* H-terminated Si(100)-(2×1), one H per surface dimer atom, reaction Si-H* + HfCp(NMe2)3 → Si-NMe2* + HfH(C5H5)(NMe2)2 (HfCp(NMe2)3 = (cyclopentadienyl)tris(dimethylamido)hafnium), at a gas pressure of 10 Pa, in a 1.18 nm² simulation cell: transition-state theory on ωB97M-V//r²SCAN+rVV10 (remark: r2SCAN+rVV10 missed its lab check on sticking probabilities; a lower path may exist; with estimated vibrations) log10 of the site-normalized net reaction rate in s⁻¹ at 150 °C, with competing channels neglected -7.7, log10 of the site-normalized net reaction rate in s⁻¹ at 250 °C, with competing channels neglected -6.7, log10 of the site-normalized net reaction rate in s⁻¹ at 350 °C, with competing channels neglected -6.0, log10 of the site-normalized net reaction rate in s⁻¹ at 450 °C, with competing channels neglected -5.4